Simulation summary

crystal & space group & functional & volume [Å³ per atom] \\
\hline
Pd8Zn7 & Immm, No. 71 & r²SCAN & 14.0 \\
Si3As2Se8 & Pccm, No. 49 & rev-vdW-DF2 & 26.8 \\
BeZnP4 & P41, No. 76 & r2SCANh & 18.0 \\
InGaHf3N3SeBr & P-3 & r2SCAN+rVV10 & 17.8 \\